Simulation summary

Formula, Symmetry, Functional, Result
HgRhPuO6, P-31c, r2SCAN meta-GGA, electric field gradient V_zz at Hg -7.34 ×10²¹ V/m²; Hg-site field-gradient asymmetry parameter 0.00; Hg quadrupolar coupling constant C_Q (absolute value) 68.7 MHz; position of the highest-frequency peak in the mercury NQR spectrum 34.3 MHz
monoclinic IrAu5Zn6, C2/m, r2SCAN meta-GGA, electric field gradient V_zz at Ir 4.85 ×10²¹ V/m²; Ir-site field-gradient asymmetry parameter 0.42; Ir quadrupolar coupling constant C_Q (absolute value) 95.6 MHz; position of the highest-frequency peak in the iridium NQR spectrum 49.2 MHz